Within r2SCAN+rVV10, BiLuTe (space group P4/nmm) is found to have an average volume per atom of 28.3 A^3/atom.
Sn3Cs2S6 (space group C2/m) (gap: HSE06, wavelength: 490, thickness: 500) was studied in an independent-particle absorption spectrum (r2SCAN, shifted to HSE06's gap), where its calculated absorption onset relative to the band gap equals 0.20 eV, its index of refraction at 490 nm equals 2.35 and its birefringence (λ = 490 nm) equals 0.285.